Calculated properties

* vacant N site close to the coherent, pseudomorphic Al₀.₂₅Ga₀.₇₅N/GaN(0001) interface, GaN side of interface 2, the N-face (0001̄) of GaN facing Al₀.₂₅Ga₀.₇₅N, 0.9 Å in, 1 Al and 3 Ga neighbours: hybrid DFT (HSE06) (remark: one site in one model; shallow levels aren't counted) preferred charge state in the p-type limit (Fermi level at the GaN VBM) 3 e, stable charge state for the Fermi level at the GaN conduction band minimum 0.00 e
* layered hexagonal (held flat) GaN with Gd on 16.7% of the cation sites, clamped to the wurtzite phase's (0001) plane at +2% biaxial strain, one quasi-random Ga40Gd8N48 cell: DFT (LDA) (remark: not checked against measurements) unit-cell dimension a 3.328 angstrom, c lattice parameter 4.900 angstrom
* the gas-phase ion-pair formation e⁻ + Htfac → CF3C(OH)CHC(O)CH2⁺ (rearranged) + H⁻ + e⁻, parent molecule: trifluoroacetylacetone (enol): ωB97M-V//ωB97X-D3(BJ) (remark: not checked against measurements) thermochemical threshold at 0 K 11.47 eV
* Zn_Al defect 4.2 Å beneath the Al/Ni-terminated (110) surface of NiAl: rev-vdW-DF2 height h of Zn above the top atoms of the bare surface -4.17 angstrom, distance of Zn from the ideal lattice position 0.00 angstrom, shortest Zn–Ni distance 2.51 angstrom, shortest Zn–Al distance 2.86 angstrom, net charge on zinc (Bader partitioning) 0.12 e, largest shift in a host atom's position 0.03 angstrom
* first intermediate in the aqueous cleavage of the Si-N bond of Si(NHSiH3)3-NH2 (a cluster model of silicon nitride) by H3PO4 with H3O⁺, 3 further explicit waters, etchant at 1 mol/L, its parts already together, associative path; at this point: adduct: B3LYP-D4/C-PCM Si–N(leaving group) distance 2.033 angstrom, Si–O bond distance (new bond) 1.822 angstrom, angle θ between the newly formed bond and the bond to the leaving group (LG) 177 deg
* elementary step CHCHCHCCH* + * → CHCCHCHC* + H* on Cu(111): harmonic transition-state theory on r2SCAN+rVV10//rev-vdW-DF2 (remark: the same calculation in rev-vdW-DF2 missed its lab check on barriers) log10 of the forward rate constant in s⁻¹ at 200 °C 2.8, log10 of the forward rate constant in s⁻¹ at 300 °C 4.6, log10 of the forward rate constant in s⁻¹ at 400 °C 5.8, log10 of the backward rate constant in site⁻¹ s⁻¹ at 300 °C and unit coverages 7.5
* a-InGaZnO (In:Ga:Zn = 1:2:1), In atom (neighbours O at 2.05, 2.14, 2.15, 2.18 and 2.35 Å; nearest metal Zn at 2.98 Å; 7.22 Å from the defect) at an O vacancy holding one H (charge 0; as H on metal; the missing O was bonded to 1 In, 1 Ga and 1 Zn; nearest metals In at 2.0 Å, Zn at 2.1 Å, Ga at 2.5 Å, Ga at 3.2 Å and Zn at 3.5 Å): DFT (r2SCAN) (remark: a learned potential made the glass; this form is never the stable one in HSE06) Ns↑ − Ns↓ in the atom's PAW sphere 0.001 electrons, α minus β p-electron population in the atom's PAW sphere 0.001 electrons, d spin density integrated over the atom's PAW sphere 0.000 electrons
* InGaZnO4 (P2/m), Si on Ga's site next to a vacancy of Ga, Ga and Zn ordered in rows, charge -1, spin 1/2, about C1 symmetry, nucleus: O with 3 In at 2.09 to 2.11 Å, 3.17 Å from the atom with the most spin: r2SCAN on HSE06 geometries (remark: this charge is never the stable one; in a test radical the isotropic part was over 25% off the all-electron value) isotropic ¹⁷O HFCC -8.54 MHz, electron–nuclear dipolar coupling constant T for ¹⁷O (A∥ = A_iso + 2T) -7.63 MHz
* short-circuited LaNiO₃(001)/ZrO₂(001)/LaNiO₃(001) capacitor with a polar Pca2_1 film and NiO₂-terminated electrodes, 8 cation planes thick, cubic perovskite LaNiO3 strained to fit the film, abrupt single-domain model, polarization counted from cubic fluorite, planes counted from the interface that the polarization points away from: r2SCAN+rVV10 (remark: not checked against measurements; the electrode is strained by up to 5.7%; an electrode reconstructed) out-of-plane polar cation–anion displacement δz in cation plane 2 0.23 angstrom, out-of-plane polar cation–anion displacement δz in cation plane 3 0.27 angstrom, out-of-plane polar cation–anion displacement δz in cation plane 4 0.28 angstrom, out-of-plane polar cation–anion displacement δz in cation plane 5 0.28 angstrom, out-of-plane polar cation–anion displacement δz in cation plane 6 0.29 angstrom, out-of-plane polar cation–anion displacement δz in cation plane 7 0.31 angstrom
* amorphous SiO₂ surface with an OH density of 4.1 nm⁻², W(CO)6 adsorbed on a full inhibitor layer of (dimethylamino)trimethylsilane (bound by SiMe3(NMe2) + H* → SiC3H9* + C2H7N; 2.8 per nm²), simulation cell cross-section 1.45 nm²: HSE06-D3(BJ)//r2SCAN+rVV10 (remark: not checked against measurements; one patch of a glass that a learned potential made; the slab has a lower form) molecular adsorption energy (negative if bound) -0.64 eV
* neutral aqueous hydrolysis of InCl₂(H₂O)–SbH₂ (a cluster mimicking InSb) at the In–Sb bond, 3 extra explicit H2O, pure water, hydrolysis reaction: B3LYP-D4/C-PCM (remark: this method missed its lab check; the metal has fewer neighbors than in many solids, so may react far more easily than its film; the metal may hold too few waters; ωB97M-V's barriers on metals are below measured ones) Gibbs free energy rise ΔG (25 °C, between the two barrier-defining points of ωB97M-V) 116.0 kJ/mol
* O_i in a-In-Ga-Zn-O (In:Ga:Zn = 3:1:1), charge -2, as an oxide ion, with O bonded to In at 2.13 Å, In at 2.16 Å, In at 2.18 Å, In at 2.31 Å: DFT (r2SCAN) (remark: a learned potential made the glass) largest harmonic vibrational wavenumber with only the defect atoms free to move 509 cm^-1, net atomic charge of that O from Bader analysis -1.30 e